Calculated properties

Zn on Si's site next to a vacancy of Si in diamond cubic Si (Fd-3m) (charge -2, spin 1, about C3v symmetry, nucleus: Si with 4 Si at 2.36 to 2.37 Å, 3.99 Å from the atom with the most spin, mean of 3 alike) was studied in PBEsol on HSE06 geometries, where its ∫(ρ↑ − ρ↓) dV over the atom's Voronoi cell equals 0.023 electrons.
Within DD-PBE0 on HSE06 geometries, a missing C atom adjacent to P at the C position in 4H-SiC (4H polytype, charge 0, spin 1/2, on the hexagonal site of C and the quasi-cubic site of C, about Cs symmetry, nucleus: P with 4 Si at 2.14 to 2.26 Å, part of the defect, 3.4 Å from the atom with the most spin) (remark: this charge is never the stable one) is found to have a ∫(ρ↑ − ρ↓) dV over the atom's Voronoi cell of 0.007 electrons.